## orthorhombic MoTi(010) surface (Cmmm, #65), 11.7 Å thick film
DFT (LDA) results
DOS(E_F): 1.197 states/eV per atom

## CoB (Pnma), (001) surface, 7.8 Å film
DFT-r2SCAN results
DOS(E_F): 0.516 states/eV per atom

## rhombohedral Si2CGe(11-20) surface (R3m, #160), 5.0 Å thick film
RPBE results
remark: doubtful: the cells may differ in a second way, such as a distortion that only some of them made, so their differences needn't come from the stated change
DOS(E_F): 0.307 states/eV per atom

## TiTaSi2, (010)-oriented slab, ~10 Å thick, indexed on the ordered crystal's axes, outermost Ta replaced by Hf
DFT-PBEsol results
DOS(E_F): 0.718 states/eV per atom

## r-Al2Ti(001) surface, 6.0 Å thick film
DFT (LDA) results
DOS(E_F): 0.342 states/eV per atom